Simulation summary

We ran HSE06 at r2SCAN's lattice on the Ag-H pair (Ag_Zn–H_i) in zinc-blende ZnS (charge state 0, C_3v symmetry) and found that its d(H–S) at the defect (64-atom host supercell, 1 k-point) is 1.356 Å. When the Se-H pair (Se_S–H_i) in 2H-molybdenum disulfide (2H, lattice at experimental values, defect charge 0, symmetry C1) is calculated with GGA-PBEsol, the H–S bond length at the defect is 1.446 Å.